K2PdS2 in Immm was studied in DFT (r2SCAN), where its rms displacement along one axis at 0 K (K) equals 0.063 Å, its rms displacement along one axis at 0 K (Pd) equals 0.039 Å and its rms displacement along one axis at 0 K (S) equals 0.055 Å. Within r2SCAN+rVV10 and r2SCAN, La5GaSe8 in I-4 is found to have a strongest infrared line of 127 cm-1, a strongest infrared line's intensity of 1174 km/mol, a total infrared intensity of 4729 km/mol and a highest polar longitudinal frequency of 208 cm-1. Within DFT (r2SCAN), AgInS2 in R3m is found to have a computed non-polar reference's band gap of 1.42 eV. Conduction-band electrons in RbSmO2 in R-3m was studied in r2SCAN + SOC, where its Seebeck coefficient at 900 K (doping 1e+18 per cm³) equals -675 μV/K, its Seebeck coefficient at 900 K (doping 1e+19 per cm³) equals -477 μV/K, its Seebeck coefficient at 900 K (doping 1e+20 per cm³) equals -282 μV/K and its Seebeck coefficient at 900 K (doping 1e+21 per cm³) equals -113 μV/K. Holes in monoclinic Ga2S3 in Cc was studied in HSE06 + SOC, where its Seebeck coefficient at 600 K (doping 1e+18 per cm³) equals 699 μV/K, its Seebeck coefficient at 600 K (doping 1e+19 per cm³) equals 501 μV/K, its Seebeck coefficient at 600 K (doping 1e+20 per cm³) equals 306 μV/K and its Seebeck coefficient at 600 K (doping 1e+21 per cm³) equals 124 μV/K. Within r2SCAN+rVV10, GeAsTe in Pnna is found to have an isochoric specific heat at 298 K of 0.258 J/(g K). Within DFT (r2SCAN), benitoite-type TlGe3TaO9 (remark: signs depend on the cell's orientation) is found to have an electrons' part of the Pockels coefficient (r22) of -0.11 pm/V. Within DFT (r2SCAN), B8O in Cm (at a temperature of 300 K) is found to have a frequency below which heat is carried (50%) of 153 cm-1 and a frequency below which heat is carried (90%) of 288 cm-1. Zr2Si in I4/mcm was studied in DFT (r2SCAN), where its phonon energy below which half of the resistivity at 77 K lies equals 20 meV. HgIBr in Cmc21 was studied in r2SCAN+rVV10, where its vibrational free energy (50 K) equals 10 meV/atom, its vibrational free energy (100 K) equals -3 meV/atom, its vibrational free energy (200 K) equals -44 meV/atom, its vibrational free energy (298 K) equals -97 meV/atom, its vibrational free energy (600 K) equals -305 meV/atom and its vibrational free energy (1000 K) equals -641 meV/atom. Experimentally, ZnIn2S4 (layered) has an electronic permittivity of 6 (in the basal plane, 300 K, infrared). Within r2SCAN+rVV10 and r2SCAN, ZnIn2S4 in R3m is found to have a mean electronic permittivity of 6.87. gamma-Nb4N3 in I4/mmm was studied in DFT (r2SCAN), where its formation energy equals -1.14 eV per atom.